Calculations on the 3-cation-layer rutile (P42/mnm) SnO2(101) slab in vacuum (nothing adsorbed on either face) with one-shot HSE06 on r2SCAN+rVV10 orbitals and geometries (remark: not checked against measurements) yield a γ_surf (mean of both faces) of 1.66 J/m² and an excess energy over the rutile-type (P42/mnm) bulk crystal of 936.6 meV per cation. Calculations on the reaction Rh(MeCp)(chd)* → Rh(cyclo[CH2CHCHCHCHCH])(MeCp)* + H* on Rh(211) precovered with 11.2 H per nm² (1.78 nm² cell, chd: 1,3-cyclohexadiene) with r2SCAN+rVV10//rev-vdW-DF2 (remark: the same calculation in rev-vdW-DF2 missed its lab check on clean surfaces' barriers; the barrier may be too low, as DFT didn't follow the whole path; DFT didn't follow the whole path; the slab's lower magnetic state isn't used) yield a transition-state energy referenced to the vapour-phase reactant of -2.83 eV. With HSE06 (relaxed in HSE06) + transition-state theory with r2SCAN prefactors, we obtain for H interstitial in amorphous In-W-Zn-O (In:W:Zn = 3:1:2) (mean of the values at the individual sites) (remark: a learned potential made the glass; not checked against measurements) a log10(rate/s⁻¹) at T = 100 °C, hydroxyl formation from H bound to metal, lowest-barrier hop, defect charge -1 of 0.8, a log10(rate/s⁻¹) at T = 250 °C, hydroxyl formation from H bound to metal, lowest-barrier hop, defect charge -1 of 4.3 and a log10(rate/s⁻¹) at T = 400 °C, hydroxyl formation from H bound to metal, lowest-barrier hop, defect charge -1 of 6.2. Calculations on the exchange reaction Si(CH3)3(OCH3)(g) + Al(CH3)3(g) → Si(CH3)4(g) + Al(CH3O)(CH3)2(g) with transition-state theory with Eckart tunneling on PW6B95-D3(BJ)//ωB97X-D3(BJ) (remark: not checked against measurements) yield a log10 of the high-pressure-limit rate constant (cm³ molecule⁻¹ s⁻¹) at 100 °C of -23.2, a log10 of the high-pressure-limit rate constant (cm³ molecule⁻¹ s⁻¹) at 200 °C of -21.7, a log10 of the high-pressure-limit rate constant (cm³ molecule⁻¹ s⁻¹) at 300 °C of -20.7 and a log10 of the high-pressure-limit rate constant (cm³ molecule⁻¹ s⁻¹) at 400 °C of -20.0. With HISS, we obtain for Ga vacancy near the pseudomorphic Al0.25Ga0.75N/GaN(0001) interface (4.2 Å into GaN from interface 2, N-polarity (000-1) face of GaN touching Al0.25Ga0.75N, 4 bonds to N) (remark: one site in one model; the same calculation in HSE06 missed its lab check) an effective electron correlation energy, U_eff, of the defect in charge state -1 of 0.50 eV and an effective electron correlation energy, U_eff, of the defect in charge state -2 of 0.43 eV. With GGA-PBEsol, we obtain for the band of the bend of OH bonded to Si (mixed with the Si-O stretch of OH bonded to Si; motion of the slab's own bonds; 6 modes per cell) at the reacting site after the step O-SiMe3* + WF6 → O-WF5* + SiMe3F (earlier: SiMe3(NMe2) binds at O-H and loses NMe2 as HNMe2) on α-cristobalite SiO2(101) with a single-silanol density of 4.9 nm⁻² (1.6 nm² per periodic cell) (remark: not checked against measurements; the product may have lower forms) an infrared band strength per cell for out-of-plane polarisation of 290 km/mol. With rev-vdW-DF2, we obtain for the band of the N-C stretch of CH2 bonded to C and N (mixed with the rock of CH3 bonded to C; C-C stretch of CH3 bonded to C; one mode per cell) at the reacting site after the step N-Hf(NH2)(NEtMe)2* + NH3 → N-Hf(NH2)2(NEtMe)* + HNEtMe (earlier: Hf(NEtMe)4 binds at N-H and loses NEtMe as HNEtMe, then NH3 replaces the grafted group's NEtMe with NH2, releasing HNEtMe) on (0001)-oriented β-Si3N4 with 6.0 NH2 and 6.0 NH surface species per nm² (1.5 nm² per periodic cell) (remark: such values missed their lab check in r2SCAN+rVV10; the product may have lower forms) an ω_harm of 875 1/cm. With r2SCAN+rVV10, we obtain for polar orthorhombic (Pca21) Hf0.5Zr0.5O2 with Er on 6.25% of the cation sites and compensating vacancies on 1.56% of the O sites ((111) film at -2% biaxial strain, one quasi-random Hf15Zr15Er2O63 cell, lowest unconstrained path found for polarization reversal in 32 formula units) (remark: 4f levels left out) a V‡ per cation site of 33.33 Å³ and a calculated band gap (at the transition state) of 3.70 eV. Calculations on off-center O on Ru's site in Ru2Si (space group Pnma) (the 4c Ru site whose nearest neighbor is Si at 2.44 Å) with RPBE + defect scattering theory (remark: not checked against measurements) yield a Δρ_0,avg/c in the dilute limit of 56.4 μΩ cm per at.%. With r2SCAN with semicore states, we obtain for a Zn atom (bonded to 4 O at 1.88 to 2.03 Å) in amorphous In-Ga-Zn oxide (In:Ga:Zn = 2:3:1) (defect-free, quenched sample 7) (remark: such values missed their lab check; a learned potential made the glass) a ⁶⁷Zn NQCC (C_Q) of -21.6 MHz. With r²SCAN, we obtain for Hf at the hcp Ru Σ7 (21-30)[0001] symmetric tilt GB (replacing Ru at the most open boundary site, coverage of one solute atom per 0.61 nm²) (remark: this method missed its lab check) a ΔE_seg (bulk Ru substitutional reference, negative = exothermic segregation) of -1.93 eV. Calculations on Mg on Si's site next to a vacancy of C in 4H-SiC (space group P63mc) (4H polytype, charge 0, Cs symmetry, local vibrational mode: the highest of 3, mostly of atoms other than the defect's Mg, in a phonon gap) with r²SCAN (remark: its lab check passed, but had no case like this) yield a harmonic vibrational wavenumber of 699 1/cm, a harmonic wavenumber ν̃ of the ²⁶Mg-labelled defect (²⁶Mg replacing ²⁴Mg) of 698 1/cm and a harmonic wavenumber for ¹²C → ¹³C isotopic substitution at a site 2.10 Å from the Mg atom of the defect of 684 1/cm. With GGA-PBEsol, we obtain for the band of the Mo-Cl stretch of Cl bonded to Mo (mixed with the skeletal bend at Mo bonded to Cl and three O; one mode per cell) at the reacting site after the step O-H* + MoO2Cl2 → O-MoO2Cl* + HCl on dimerized Si(100)-(2×1) slab with one Si–OH and one Si–H bond per dimer (all Si–OH on the same side of the row) (1.2 nm² per periodic cell) (remark: not checked against measurements; the product may have lower forms; rough, from few k-points) an in-plane infrared intensity I_x + I_y per cell of 78 km/mol. With ωB97M-V/SMD//B3LYP-D4, we obtain for the wet-etch reaction in which aqueous HF2⁻ breaks the Si-Si bond of silicon modeled as a Si(SiH3)(OH)2-SiH3 cluster (6 additional explicit H₂O, etchant at 1 mol L⁻¹, associative reaction path) (remark: this method missed its lab check) an electronic energy of the pre-reaction complex with respect to the separated reactants of -40.7 kJ mol⁻¹, a TS1 electronic energy relative to the free reactants (Si-F bond forms) of -17.3 kJ mol⁻¹, a first-intermediate (adduct) electronic energy relative to the free reactants of -27.2 kJ mol⁻¹, a second-transition-state electronic energy ΔE measured from the isolated reactants (Si–Si bond scission) of -2.3 kJ mol⁻¹, an electronic energy of the second intermediate (bond cleaved, new group on the central atom) relative to the separated reactants of -11.4 kJ mol⁻¹ and an electronic energy change from the separated reactants to transition state 3 (hydrogen transfer) of -0.5 kJ mol⁻¹. Calculations on a vacancy–Ca defect pair (V_{O}–Ca_{Ga}) in beta-gallium sesquioxide (charge +2, spin 1/2, on the Ga site with 4 O at a mean 1.84 Å and the O site with 3 Ga at a mean 1.91 Å, about C1 symmetry, nucleus: Ga with 6 O at 1.92 to 2.08 Å, 2.06 Å from the atom with the most spin) with r2SCAN on HSE06 geometries (remark: the sign means little, as η is near 1) yield a C_Q(⁶⁹Ga) of -11.6 MHz. With vdW-DF2, we obtain for CoCp2 adsorbed on bare Pt(111) (coverage 0.94 per nm², intact) (remark: partly dissociated, with a bond stretched by over 18%) a length of the shortest adsorbate-to-surface Co-Pt bond of 2.43 Å. With harmonic transition-state theory on RPBE//rev-vdW-DF2, we obtain for the reaction Al(N(CH3)2)2(acac)* → Al(N(CH3)2)(acac)* + N(CH3)2* on Al/Cu-terminated η2-CuAl(001) (axes b < c < a) (acac: acetylacetonate) a log₁₀ of the forward rate constant k_f (s⁻¹) at 200 °C of 10.2, a log₁₀ of the forward rate constant k_f (s⁻¹) at 300 °C of 10.8, a log₁₀ of the forward rate constant k_f (s⁻¹) at 400 °C of 11.3, a base-10 logarithm of the per-site reverse rate constant in s⁻¹ at 300 °C and unit coverages of 10.2 and a log10 of the reactive uptake coefficient per gas-surface collision at T = 300 °C of -5.1. Calculations on the gas-phase protolysis TaCp(CO)4 + HBr → TaBr(CO)4 + CpH with ωB97X-D3(BJ) yield a length of the new tantalum–bromine bond in the first reaction product of 2.46 Å, a Mayer bond order of the new Ta-Br bond in the first product of 1.09, a Hirshfeld stockholder charge on the first product's tantalum atom of 0.29 e, a r(H–C) for the bond formed in the second product of 1.11 Å and a Mayer bond index for the H-C bond formed in the second product of 0.92. Calculations on Mn on Mg's site in MgO (space group Fm-3m) (charge 0, spin 5/2, about Oh symmetry, nucleus: Mg with 6 O at 2.06 to 2.11 Å, 4.22 Å from the atom with the most spin, mean of 6 alike) with HSE (remark: the isotropic part lacks core polarization) yield an isotropic hyperfine constant a(²⁵Mg) of -0.40 MHz and an anisotropic ²⁵Mg hyperfine coupling constant b (A∥ = a + 2b) of -0.09 MHz. Calculations on the reaction Al(CH3)(Cp)* → Al(Cp)* + CH3* on Al-terminated D023-ZrAl3(110) with r2SCAN+rVV10//rev-vdW-DF2 (remark: this method puts whole depositions too far uphill) yield a reaction energy with each species adsorbed separately of -0.09 eV. With r2SCAN+rVV10, we obtain for the reaction O-H* + SiH3(NiPr2) → O-SiH3* + HNiPr2 (first ligand exchange) on hydroxylated hexagonal La2O3(0001), with 10.0 OH per nm² (1.20 nm² cell) (remark: not checked against measurements) a binding energy before reaction (negative if bound) of -0.88 eV, an E(separated products) − E(separated reactants) of -1.13 eV, a reaction energy ΔE, separated reactants → adsorbed products (before desorption) of -1.55 eV and an energy needed to release the adsorbed product into the gas phase of 0.41 eV. With HSE, we obtain for Li on Al's site next to Zn on Al's site in wurtzite AlN (space group P63mc) (in its lowest form at each charge) (remark: not checked against measurements) an algebraically smallest eigenvalue of P_ij, the elastic dipole tensor, in the -1 charge state with E_F at the valence-band edge (positive if the crystal expands) of 2.4 eV, a second-largest principal value of the elastic dipole tensor P_ij at q = -1 with the Fermi level at the valence band edge (positive sign for expansion) of 14.5 eV and a largest principal elastic dipole component, q = -1, Fermi level referenced to and set at the VBM (positive sign for lattice dilation) of 17.3 eV. Calculations on SiMe3(NMe2) adsorbed on bare monoclinic ZrO2(001) (non-dissociative adsorption, θ = 0.93 nm⁻²) with r2SCAN+rVV10 (remark: the surface is metastable, as it has a lower form; a bond of the surface opens) yield a length of the shortest adsorbate-to-surface N-Zr bond of 2.43 Å, a largest adsorption-induced change in Si-N bond length of 0.095 Å, a largest adsorption-induced change in C-N bond length of 0.040 Å and a largest adsorption-induced change in Si-C bond length of -0.023 Å. With rev-vdW-DF2, we obtain for the reaction Ta(CH3O)N* + H* → TaN* + CH3OH* on N-terminated ε-TaN(10-11) (remark: a much lower path may exist) a TS Ta···O distance (bond cleavage) of 2.30 Å, a forming O-H bond distance at the TS of 1.15 Å, an abs(ν_imag) at the TS, rigid slab of 1058 1/cm, a net atomic Bader charges summed over the adsorbate in the transition state of -0.51 e and a ZPE difference between transition state and initial state of -0.01 eV.